Task: estimate the PBEsol ΔSCF on r²SCAN+rVV10 geometries result for an S atom (in F3S; bonded to 3 F, and to N of the surface) of reacted SF6 (split into F3S (on N), F (on N) and 2 × F (on Ga)) on clean GaN(10-10) surface (coverage = 1.01/nm2) (remark: its lab check passed, but had no case like this; other products may be lower; less sure, as electrons probably drifted into a level that the hole pulls down).
Answer: core-level S 2p3/2 binding energy (from the vacuum level of the adsorbate-free surface, calibrated to one measured line) 172.77 eV